Computed values

compound  space group  case  functional  remark  result
ZnIr2Sn2  P-3m1  (0001) surface, 11.0 Å film  DFT (PBEsol)  -  DOS near E_F (about ±0.2 eV) 0.408 states/eV per atom
PtCu2Ag3  Cm  -  r2SCAN meta-GGA  -  D_calc 11.92 g/cm³; mean nearest-neighbour distance 2.597 angstrom; unit-cell edge length a 9.467 angstrom; lattice constant b 2.839 angstrom; lattice parameter c 7.277 angstrom; cell angle beta (conventional cell) 113.1 °
AlRuCrHf  F4̄3m  Hf_Ru⁰, 32-atom supercell, referenced to the pure elements  PET-OMat-S (machine-learned potential)  -  ΔE_f 3.08 eV
AlIn₂NAs₂  I4̄m2  (100) facet, t_film = 4.0 Å  DFT (PBEsol)  -  IP 4.77 eV
ZnSnO₂  P1̄  V_Zn⁰ (site 1 of 2), periodic cell with 32 atoms  HSE06 hybrid DFT  -  avg. 1NN radial relaxation around the defect (+ outward, − inward) 0.294 angstrom; greatest distance moved by any host atom 0.837 angstrom
Sn₄InCu₂Au  P3̄m1  Pt_Cu, 1 out of 8  HSE12  -  DOS near E_F (about ±0.4 eV) 0.350 states/eV per atom
Sn₄AgPd₂  R3̄m  Ga_Sn (10-fold site), 1 out of 16  vdW-DF-cx  -  DOS near E_F (about ±0.4 eV) 0.388 states/eV per atom
Ba6Hf3ZrO14  Amm2  -  r2SCANh  -  calculated band-gap energy 4.82 eV
In2Ga6AsSe7  P1  close pair  HSE06+D3(BJ)  -  calculated largest E_g near the Fermi energy 0.629 eV; calculated energy gap between occupied and unoccupied states 0.625 eV
MgAgZn2Se4  I-42m  Au substituting for Zn, 1 in 8  HSE06 hybrid DFT  -  DOS near E_F (about ±0.4 eV) 0.443 states/eV per atom
LiCaGaF6  P312  (11-20) surface, 7.6 Å film  HSE06 hybrid DFT  -  calculated min. direct gap 7.514 eV
Co₂ZrP₂  P3̄m1  -  DFT (PBEsol)  -  lowest q = 0 optical phonon frequency ν_opt (minus sign if imaginary) 174.1 1/cm
Mg5LaY2  I4/mmm  neutral B interstitial, 40-atom cell  r2SCAN meta-GGA  -  DOS near E_F (about ±0.4 eV) 0.661 states/eV per atom
Ga₃BNAs₃  Cm  (010) facet, t_film = 9.1 Å  DFT (PBEsol)  -  surface energy 0.31 J m-2
ScGaAl  -  (001) film, about 8 Å thick (on the ordered crystal's own axes), with Cd for the outermost Ga  DFT-LDA  -  DOS near E_F (about ±0.2 eV) 0.873 states/eV per atom
Au₃LaGe  Cm  (010) facet, t_film = 9.7 Å  HSE06 hybrid DFT  doubtful: it includes the strain energy of another functional's geometry  surface energy 0.94 J m-2